Computed values

* VFe$_2$Pt (space group P4/mmm): r²SCAN real relative permittivity (n² − k²) at 633 nm 8.1, imaginary part of the dielectric constant at a wavelength of 633 nm 44
* Rb2YNpSe4 (space group P2/m): r²SCAN+rVV10 shifted to the HSE06 gap calculated absorption onset relative to the band gap 0.03 eV, absorption threshold for vertical transitions at α = 10 μm⁻¹ 2.39 eV, direct optical absorption coefficient α at λ = 589 nm 6.3 per μm, photovoltaic efficiency limit of a 0.5 μm film from direct optical transitions 28.3 %
* CuInZrSe$_3$ (space group Cmcm): r²SCAN E above hull 51 meV per atom, cohesive energy 4.23 eV/atom, density 5.98 g/cm^3
* VW$_5$Mo$_2$ (space group I4/mmm): r²SCAN stiffness coefficient c$_{11}$ 519 GPa, stiffness coefficient c$_{12}$ 185 GPa, stiffness coefficient c$_{13}$ 184 GPa, stiffness coefficient c$_{33}$ 518 GPa, stiffness coefficient c$_{44}$ 124 GPa, stiffness coefficient c$_{66}$ 124 GPa